Calculated properties

compound & space group & system & functional & remark & VBM depth below vacuum [eV] \\
\hline
Rb$_{2}$AgRhCl$_{6}$ (10$\bar{1}$0) surface & No. 164 & 12.0 Å film & DFT-PBEsol & - & 4.84 \\
VSe$_{2}$ & No. 187 & two-dimensional structure, 2 layers & r2SCAN+D3(BJ) & - & 5.56 \\
ZrSnS$_{2}$Se$_{2}$ & No. 31 & two-dimensional structure, 1 layer & DFT-PBEsol & - & 6.26 \\
As$_{2}$Se$_{3}$ & No. 12 & two-dimensional structure, 2 layers & PBEsol+D3 & - & 5.10 \\
WMoS$_{2}$Se$_{2}$ & - & two-dimensional structure & r2SCAN+rVV10 & doubtful & 5.43 \\
W$_{3}$Mo$_{2}$S$_{10}$ & No. 8 & two-dimensional structure, 2 layers & N12 & doubtful & 5.19 \\
MgZn$_{2}$Te$_{3}$ (110) surface & No. 20 & 5.9 Å film & AM05 & - & 5.60 \\
6H-PbI$_{2}$ & No. 156 & two-dimensional structure, 2 layers & DFT (LDA) & - & 6.52 \\
Zr$_{2}$N$_{2}$O (010) surface & No. 12 & 8.5 Å film & r2SCAN+D3(BJ)-ATM & - & 4.68 \\
WSb$_{2}$S (110) surface & No. 12 & 12.5 Å film & r2SCAN+SOC & - & 4.61 \\
Si$_{2}$Se & No. 63 & two-dimensional structure, 1 layer & hybrid DFT (HSE06) & - & 5.22 \\
Cs$_{4}$RbCuSb$_{2}$ (11$\bar{2}$0) surface & No. 166 & 12.7 Å film & DFT (r2SCAN) & - & 1.98 \\
RbSnCl$_{3}$ (100) surface & No. 11 & 5.5 Å film & hybrid DFT (HSE06) & - & 7.03 \\
Cs$_{5}$CuSb$_{2}$ (11$\bar{2}$0) surface & No. 166 & 6.3 Å film & DFT (LDA) & - & 1.05 \\
Cd$_{4}$HgSTe$_{4}$ (11$\bar{2}$0) surface & No. 160 & 6.8 Å film & HISS & - & 5.97 \\
Hf$_{3}$Pt$_{2}$Se$_{10}$ & No. 12 & two-dimensional structure, 2 layers & rVV10 & - & 5.47 \\